amorphous SiO2 with 4.1 Si-CH3 per nm², etch step (*O)3Si(CH3) + HF(g) + H2O(g) → (*O)3SiF + CH4(g) + H2O(g) (HF replacing CH3, with H2O as the proton's relay), initial bond lengths at one Si site: Si–O 1.62, 1.64, 1.67 Å, Si–C 1.85 Å, cell area 1.45 nm² | ωB97M-V//r2SCAN+rVV10 (remark: not checked against measurements; one patch of a glass that a learned potential made; one site of one small amorphous model) | co-adsorption energy of both molecules before reaction (negative if bound) -0.93 eV
two-atom system of uncharged Zn and Tc in free space, lowest state identified, atoms colliding head-on, vs. initial relative kinetic energy | scalar-relativistic CCSD(T) (remark: not checked against measurements) | distance of closest approach (at 1000 eV) 0.610 Å | distance of closest approach (at 3000 eV) 0.4357 Å
gas-phase EI fragmentation pathway ZrCl(NH₂)₃ + e⁻ → Zr(NH₂)₃ + Cl⁺ + 2e⁻ | B2GP-PLYP-D3(BJ)//ωB97X-D3(BJ) (remark: not checked against measurements) | thermochemical threshold energy at 0 K 18.16 eV
rutile tin(IV) oxide [P4₂/mnm], Mo at the Sn position (Mo(Sn)), defects of charge +2 at 1 × 10²⁰ cm⁻³, no scattering by free electrons or holes | PBEsol (partly with r2SCAN force constants) + T-matrix and Boltzmann transport (remark: the same calculation in r2SCAN missed its lab check on dopants that give free carriers; the defect's scattering is probably a little low; the change in the bonds probably reaches beyond the atoms calculated) | mean phonon-defect scattering rate (1.5 THz) 2.6 ns⁻¹ | mean phonon-defect scattering rate (2 THz) 80 ns⁻¹ | mean phonon-defect scattering rate (3 THz) 69 ns⁻¹ | mean phonon-defect scattering rate (4 THz) 65 ns⁻¹ | mean phonon-defect scattering rate (6 THz) 81 ns⁻¹ | mean phonon-defect scattering rate (8 THz) 160 ns⁻¹
gaseous Ni(dmamp)2, name: bis(1-dimethylamino-2-methyl-2-propoxo)nickel | binary-encounter-Bethe (BEB) theory on Hartree-Fock orbitals with an ωB97M-V threshold (remark: not checked against measurements; Hartree-Fock's electronic state may differ from DFT's) | peak total electron-impact ionization cross section 39.5 Å² | electron energy at the peak of the ionization cross section 86 eV
atomic Mo adsorbed on Mo(321) precovered with 7.2 C per nm², 1.11 nm² cell | RPBE//rev-vdW-DF2 (remark: the same calculation in rev-vdW-DF2 missed its lab check on clean surfaces; the surface itself rearranges) | formation energy (against Mo(s)) -0.81 eV | change in adsorption energy from the clean surface (positive if weaker) -1.30 eV
the gas-phase dissociation Co(OH)2 → Co(OH) + OH | r2SCAN-D4//ωB97X-D3(BJ) (remark: not checked against measurements) | bond dissociation energy at 0 K 4.30 eV
β-Si₃N₄(0001) with NH₂ and NH coverages of 6.0 and 6.0 nm⁻², band of the symmetric N-H stretch of weakly hydrogen-bonded NH2 bonded to Si (5 modes per cell) at the reacting site before the step N-H* + Hf(NMe2)4 → N-Hf(NMe2)3* + HNMe2, slab model with a cell area of 1.5 nm² | PBEsol (remark: such values missed their lab check in r2SCAN+rVV10) | harmonic wavenumber (intensity-weighted mean) 3367 cm-1
cubic strontium titanium trioxide, W at the Ti position (W(Ti)), growth conditions chosen to minimise the dopant's formation energy, chemical potentials of 0 eV (W) and -3.6 eV (Ti) referenced to the elements | r2SCAN with HSE06 band edges (remark: not checked against measurements) | formation energy with Fermi level at valence band top (charge +2) -6.01 eV | formation energy with Fermi level in mid gap -2.68 eV
amorphous InGaZnO₄ with an amorphous SiO₂ overlayer (model #2), O atom (bonded to 2 Si at 1.59 to 1.63 Å with an angle of 132°; 4.6 Å into the amorphous SiO2 from the interface) in a stack | PBEsol ΔSCF on HSE06 geometries (remark: atoms' shifts narrowly missed their lab check; one small model of the interface; includes this model's interface dipole) | core-level O 1s binding-energy shift (relative to the mean line inside the amorphous InGaZnO4) 1.89 eV | initial-state part of the O 1s shift (relative to the mean line inside the amorphous InGaZnO4) 0.10 eV | final-state (screening) part of the O 1s shift (relative to the mean line inside the amorphous InGaZnO4) 1.79 eV
gaseous AlMe(SMe)⁺, singlet, cation of: (methanethiolato)(methyl)aluminium | ωB97X-D3(BJ) | zero-point energy 2.058 eV
bare NiAl(110), F atom (bonded to 2 Al of the surface) of reacted ClF3 (split into Cl (on Al and Ni) and 3 × F (on Al)), coverage 1.08 per nm² | RPBE ΔSCF on r2SCAN+rVV10 geometries (remark: its lab check passed, but had no case like this; other products may be lower) | core-level F 1s binding energy (from the Fermi level, calibrated to one measured line) 685.24 eV
amorphous In-Ga-Zn-O (In:Ga:Zn = 3:1:1), O atom (bonded to 2 In, 1 Ga and 1 Zn; 3.92 Å from the defect) at interstitial H (charge -1; as H on metal; nearest metals In at 1.9 Å, In at 1.9 Å, Ga at 2.7 Å, Zn at 3.0 Å and Zn at 3.0 Å) | LAK on r2SCAN geometries (remark: such values missed their lab check; a learned potential made the glass; usually not the lowest form at this charge; includes a lasting rearrangement of the glass) | quadrupole coupling C_Q of ¹⁷O 2.38 MHz
α-aluminum(III) oxide, P at the Al position (P(Al)), total magnetic moment 0 μB for q = -2 and 1 μB for q = -3 | HISS (remark: one charge is never the lowest (negative U); the carrier changes its orbital on the way; such barriers missed their lab check, and real ones can be far lower) | Marcus capture barrier (electron capture at charge -2) 0.07 eV
rhombohedral CaSi₂ (calcium disilicide) [R3̄m], calcium–silicon divacancy | r²SCAN (remark: not checked against measurements; a lower path may exist; uses lower magnetic states in which it wasn't relaxed) | migration volume (along c) 26.8 Å³ | Vineyard attempt frequency (along c) 2.2 THz | magnitude of the saddle's imaginary frequency (along c) 3.4 THz
C-substituted GaAs (F-43m, 1.56% C occupancy on the As site, 3.4×10²⁰ cm⁻³), regularly spaced neutral dopants, constrained to the pristine r2SCAN cell, no SO coupling | TASK on r2SCAN geometries (remark: not checked against measurements) | energy of the conduction valley at L relative to the band edge (undoped host) 0.338 eV | change on doping in the energy of the conduction valley at L relative to the band edge 0.092 eV
Cl-terminated (1̄11) surface of monoclinic HfO₂ with 9.2 Cl atoms per nm², reaction Hf* + 4 Cl* + 3 H2(g) → Hf vacancy + HfH3Cl(g) + 3 HCl(g) at a top Hf atom (originally bonded to 4 O and 3 Cl), in-plane supercell area: 1.31 nm2 | RPBE//r2SCAN+rVV10 (remark: r2SCAN+rVV10 missed its lab check on which materials etch; includes the strain of a crowded layer; may include a rearrangement of the surface) | overall reaction energy per atom removed 3.46 eV
ZrO₂ (polar orthorhombic Pca2₁) doped with Mg on 3.12% of the cation sublattice and charge-balanced by vacancies on 1.56% of O sites, (001)-oriented film at +2% epitaxial strain, biaxial, one Zr₃₁MgO₆₃ special quasirandom structure, uniform switching through the Pbcm phase, oxygen ions passing through the cation planes | PBEsol (remark: not checked against measurements) | switching barrier 136.4 meV per formula unit | energy of the reversed state relative to the start, with the dopants left in place 0.0 meV per formula unit | spontaneous polarization (half the charge switched along c) 68.6 μC/cm²
aqueous oxidation of the Ge-Ge bond of GeH2(GeH3)-GeH3 (a cluster model of germanium) by H2O2 with HF, +3 explicit H2O, [preassociated etchant] = 1 M, one-step oxidation | ωB97M-V/C-PCM//B3LYP-D4 (remark: this method missed its lab check) | Gibbs energy of the reactant complex relative to the separated reactants (25 °C) 38.7 kJ/mol | Gibbs energy of the product complex relative to the separated reactants (25 °C) -320.9 kJ/mol
bare GaN(10-10), etch step COF2(g) → COF (on 1 Ga and 1 N) + F (on 1 Ga) (COF2 breaking its C-F bond), 0.99 nm² cell | rev-vdW-DF2//r2SCAN+rVV10 (remark: not checked against measurements; a barrierless path may exist; the path starts from an adduct; the saddle covers only a later part of the step; the saddle covers only part of the step) | reverse barrier 1.83 eV
cyclo[CH(SiCl)CHCHCHCH](a) → Cp(a) + SiCl(a) step on a NbSi₂(101̄2) slab with Si termination | RPBE//rev-vdW-DF2 (remark: the barrier may be too low, as DFT didn't follow the whole path) | activation barrier from the adsorbed reactant 0.37 eV
Si(001)/SiO₂/HfO₂ structure with lanthanum incorporated in the gate dielectric, model's only O atom bonded to two La and one Si in the amorphous HfO2 in a stack | PBEsol on HSE06 geometries (remark: atoms' shifts narrowly missed their lab check; one small model of the interface; includes this model's interface dipole) | initial-state O 1s binding-energy shift (relative to the mean line inside the amorphous SiO2 on the channel's upper face) -0.85 eV
the reaction IrF* → Ir* + F* on Si-terminated IrSi(011) (axes b < a < c) | rev-vdW-DF2 (remark: the saddle has no imaginary mode on a rigid slab; an earlier saddle may be higher) | Ir-F distance in the transition state (breaking bond) 2.67 Å | net Bader charge on the adsorbate in the transition state -1.49 e | zero-point correction to the forward barrier 0.00 eV
gas-phase reaction AlMe2(SMe) → AlMe2 + SMe | a collision-limit estimate on PBE0-D3(BJ) (remark: not checked against measurements) | log10 of an upper bound on the high-pressure rate constant in s⁻¹ (200 °C) -23.2 | log10 of an upper bound on the high-pressure rate constant in s⁻¹ (300 °C) -16.0 | log10 of an upper bound on the high-pressure rate constant in s⁻¹ (400 °C) -11.0
CoSi₂(111) slab with one Ge atom substituted at the Co site 0.7 Å below its Si-terminated surface, structural relaxation displaces germanium from the site | r2SCAN+rVV10 on rescaled rev-vdW-DF2 geometries (remark: the same calculation in rev-vdW-DF2 missed its lab check on pure metals; the thin clean slab is slightly more stable with its upper planes slid) | substitution energy (Ge taken from solid Ge, Co returned to ferromagnetic solid Co) 0.96 eV | segregation energy (from the like site 3.8 Å deep, negative if this site is favored) -1.23 eV
clean Cu(100), ordered monolayer of the sulfonic acid C12H26O3S (R-SO3H → RSO3* + ½ H2, R = dodecyl), 4.51 molecules/nm², 2 per cell | rev-vdW-DF2 (remark: this kind of calculation missed its lab check; such tilts were far too large) | mean tilt of the tails from the surface normal 34.5 degrees
bixbyite yttrium sesquioxide, C at the Y position (C(Y)), substitutional on Wyckoff letter d (multiplicity 24), surrounded by 6 oxygen atoms averaging 2.28 Å away | DD-RSH-CAM | distance from the C atom to its nearest neighbour, O (charge -3) 1.49 Å | displacement of the C atom from the lattice site (charge -3) 2.28 Å
two-atom system of uncharged F and Cl in free space, lowest electronic state found, classical scattering, repulsive part of the potential, vs. center-of-mass energy | scalar-relativistic MP2 (remark: not checked against measurements) | momentum-transfer cross section (at 100 eV) 2.07 Å² | momentum-transfer cross section (at 300 eV) 1.24 Å² | momentum-transfer cross section (at 1000 eV) 0.551 Å² | momentum-transfer cross section (at 3000 eV) 0.219 Å²
diamond cubic Si [Fd-3m], Pt on Si's site, in its lowest form at each charge | HSE06 | relaxation volume (charge +2, Fermi level at the valence band top) -0.7 Å³ | relaxation volume (charge +2, Fermi level at the conduction band bottom) -6.4 Å³ | slope of the formation energy with tensile biaxial strain in the (001) plane (charge +2, Fermi level at the valence band top) 6 meV/% | slope of the formation energy with tensile strain under uniaxial stress along [110] (charge +2, Fermi level at the valence band top) 3 meV/%
gaseous MoO2Cl2(PMe3) | PBE0-D3(BJ) | Mo-O distance (centre to ligand) 1.680 Å | shortest Mo-Cl distance (centre to ligand) 2.302 Å | longest Mo-Cl distance (centre to ligand) 2.376 Å | Mo-P distance (centre to ligand) 2.555 Å | intrinsic atomic orbital charge on the central Mo 1.48 e | Bader charge on the central Mo 2.41 e
an O vacancy with added N near the interface of amorphous HfO2 on amorphous InGaZn4O7, 6.7 Å into the amorphous InGaZn4O7 from interface 1 | HISS (remark: one site in one model; includes a wider rearrangement of the stack; the same calculation in HSE06 missed its lab check) | transition level above valence band of amorphous InGaZn4O7 (+3/+2) 1.73 eV | transition level above valence band of amorphous InGaZn4O7 (+2/+1) 2.18 eV | transition level above valence band of amorphous InGaZn4O7 (+2/0) 2.17 eV | transition level above valence band of amorphous InGaZn4O7 (+1/-1) 2.15 eV
gas-phase reaction MoCl5(NH2) → MoCl5 + NH2 | PBE0-D3(BJ) (remark: not checked against measurements) | bond dissociation enthalpy at 298 K 141.1 kJ/mol | reaction entropy at 298 K and 1 bar 161 J/(mol K)